non-crystalline In–Ga–Zn oxide with [In]:[Ga]:[Zn] = 4:2:3, O atom (neighbours Ga at 1.84 Å (which has 3 O), In at 2.17 Å (6 O), In at 2.19 Å (6 O), Zn at 2.49 Å (5 O); 2.72 Å from the defect) at an O vacancy holding one H (charge 0; as H on metal; the missing O was bonded to 1 In, 1 Ga and 2 Zn; nearest metals Zn at 1.8 Å, Ga at 1.9 Å, Zn at 2.1 Å, In at 2.6 Å and Zn at 3.3 Å); LAK on r2SCAN geometries (remark: a learned potential made the glass; it may ionize in a larger cell; this form is never the stable one in HSE06); integrated s spin density within the atom's PAW sphere 0.008 electrons; p component of the local spin magnetization in the PAW sphere 0.040 electrons
Si(100)-(2×1), with one OH and one H on each dimer, and every OH on the same side of the row, those unreacted O-H bonds that were held in place (2 per cell) around the step O-H* + MoO2Cl2 → O-MoO2Cl* + HCl, 1.2 nm² cell; finite-field PBEsol (remark: not checked against measurements; each bond is taken as a local mode); total IR intensity of their stretching modes before the reaction step (electric field normal to the surface) 34 km/mol
monoclinic hafnium(IV) oxide, Nb_Hf-S_O, charge 0, spin 1/2, on the O site with 3 Hf at a mean 2.08 Å, about C1 symmetry, nucleus: O with 2 Hf at 2.07 to 2.08 Å and 1 Nb at 2.09 Å, 2.09 Å from the atom with the most spin; HSE; ¹⁷O A-tensor eigenvalue of smallest magnitude -5.97 MHz; ¹⁷O HFC principal value Aii (second largest in magnitude) 6.05 MHz; ¹⁷O HFC principal value Aii (greatest in magnitude) 7.40 MHz; core-polarization contribution to the ¹⁷O isotropic hyperfine coupling constant 1.76 MHz
(V_N + 2H) defect near the interface of SiO2 on the polar surfaces of GaN, interface 1 (SiO2 on Ga-polar GaN(0001)), 1.3 Å into the GaN; HSE (remark: one site in one model; the passivant doesn't stay bonded at the defect; the defect moves or rebonds away from this site; includes a wider rearrangement of the stack; its depth differs with its charge; this method missed its lab check); Fermi level position above the GaN VBM where the stable charge state changes between +5 and +1 1.35 eV
magnesium difluoride [P42/mnm, No. 136], rutile-type structure, uniaxial tension along [100], other stresses relaxed; r²SCAN; volume change at 1% tensile strain 0.3 %; volume change at 2.5% tensile strain 0.6 %; volume change at 5% tensile strain 1.2 %; volume change at 7.5% tensile strain 1.8 %; volume change at 10% tensile strain 2.5 %; volume change at 12.5% tensile strain 3.1 %
wurtzite aluminium nitride [P63mc, No. 186], Hf_Al-Si_Al, charge +1, spin 1/2, about C1 symmetry, nucleus: N with 1 Si at 1.73 Å, 2 Al at 1.92 to 1.94 Å and 1 Hf at 2.13 Å, 2.13 Å from the atom with the most spin; HSE (remark: sensitive to the k-mesh); isotropic hyperfine parameter A_iso of ¹⁴N 10.2 MHz; nitrogen-14 anisotropic hyperfine parameter (A∥ − a)/2 1.37 MHz; ¹⁴N nuclear quadrupole coupling constant -1.11 MHz; EFG asymmetry parameter η 0.57; integrated spin magnetization in the atom's Voronoi volume 0.060 electrons; PAW-sphere s spin population of the atom 0.003 electrons
amorphous In-Ga-O with In:Ga = 1:1, O atom (bonded to 3 In and 1 Ga at 1.90 to 2.29 Å), melt-quench model no. 8, without defects; r²SCAN (remark: such values missed their lab check; a learned potential made the glass); nuclear quadrupole coupling constant C_Q of ¹⁷O 2.32 MHz; EFG asymmetry parameter η 0.27
cubic boron nitride, Br_N defect; DD-RSH-CAM; zero-phonon transition energy for hole capture by the q = +1 defect 5.09 eV; reorganisation energy λ for hole capture by a centre of charge +1 1.09 eV; average phonon energy for hole capture in charge state +1 110 meV; lower bound on the electron–phonon coupling strength (Huang–Rhys S) for hole capture at defect charge +1 9.9; crossing-point barrier for nonradiative multiphonon hole capture by the center in charge state +1 3.68 eV; PL band maximum ħω_max for radiative capture of a VBM hole in charge state +1 4.00 eV
Ge(100)-2×1 with the dangling bond of every dimer atom saturated by one F, etch step (*Ge)2(*GeF)GeF + HCl(g) → (*Ge)2GeClF + *GeHF (HCl breaking the Ge-Ge dimer bond), cell area 1.28 nm²; rev-vdW-DF2//r2SCAN+rVV10 (remark: not checked against measurements); reactant adsorption energy (negative if bound) -0.31 eV; reaction energy ΔEr (product relative to isolated reactants) -0.91 eV
non-crystalline In–Ga–Zn oxide with [In]:[Ga]:[Zn] = 2:1:3, Zn atom (bonded to 4 O; 2.48 Å from the defect) at interstitial H (charge -1; as H on metal; nearest metals Zn at 1.6 Å, Zn at 1.7 Å, Ga at 2.5 Å, Zn at 2.5 Å and Ga at 3.0 Å); LAK on r2SCAN geometries (remark: such values missed their lab check; a learned potential made the glass; usually not the lowest form at this charge); C_Q(⁶⁷Zn) 27.5 MHz
Sn diffusion in bulk hcp Ru; RPBE (remark: the same calculation in r2SCAN missed its lab check); energy of substitutional Sn relative to the lowest-energy Sn configuration there 0.00 eV; energy of the Sn_Ru–V_Ru pair relative to the most stable Sn state there 2.10 eV
monoclinic ZrO2 [P21/c], Te on O's site, charge -1, spin 1/2, on the O site with 3 Zr at a mean 2.09 Å, about C1 symmetry, nucleus: Zr with 7 O at 2.04 to 2.30 Å, 3.07 Å from the atom with the most spin; PBEsol on HSE06 geometries; integrated spin magnetization in the atom's Voronoi volume 0.162 electrons